orthorhombic NdNiAl2 (Cmcm) (uniaxial strain ε = -1% along [001]) was studied in PBEsol (remark: doubtful: the run may have ended in a false, metastable or unconverged electronic or spin state), where its magnetization M equals 0.91 μB/atom. Within HSE06, rhombohedral Mg2Fe3Ga (R-3m) is found to have a magnetization M of 1.46 μB/atom. Within LAK, orthorhombic Os2Fe4GaSn (Amm2) is found to have a magnetization M of 1.61 μB/atom. Within PBEsol+SOC, CrPd2Ag (P4/mmm) (at 16 GPa) is found to have a magnetization M of 0.82 μB/atom. CoNiInSb (Pmma) (+1.5% biaxial strain in the (100) plane) was studied in LDA, where its magnetization M equals 0.14 μB/atom. Within r2SCAN, rhombohedral Co4NiVS8 (R3m) ((0001) biaxial strain, ε = +3%) is found to have a magnetization M of 0.21 μB/atom. Within vdW-DF-cx+SOC, tetragonal FeRh3Al2 (P4/mmm) ((001) biaxial strain, ε = -0.8%) is found to have a magnetization M of 0.67 μB/atom. Within PBEsol, tetragonal PrNiSi (I4_1md) is found to have a magnetization M of 0.63 μB/atom. tetragonal Sr2CrTaO6 (P4/mbm) (magnetic moments reversed on every other (100) plane) was studied in WC, where its magnetization M equals 0.00 μB/atom. Within r2SCAN, orthorhombic Ti2FeIr2PdZnGa (I2_12_12_1) (uniaxial strain ε = -2.4% along [100]) is found to have a magnetization M of 0.07 μB/atom. triclinic K2H4CoSe2O10 (P-1) was studied in HSE06, where its magnetization M equals 0.16 μB/atom. orthorhombic FeCoNi2 (Pmm2) was studied in vdW-DF-C09, where its magnetization M equals 1.36 μB/atom. orthorhombic CrPSiO (Pmc2_1) was studied in vdW-DF2 (remark: not the ground state), where its magnetization M equals 1.01 μB/atom. Within r2SCAN, tetragonal Mn4ZrFe5 (P4/mmm) (at a pressure of 6 GPa) is found to have a magnetization M of 1.54 μB/atom. Within PBEsol, orthorhombic YLuFe2In4 (Amm2) is found to have a magnetization M of 0.45 μB/atom. Within MS-PBEl, hexagonal Co5Al (P-62m) ((0001) biaxial strain, ε = +1%) is found to have a magnetization M of 1.33 μB/atom.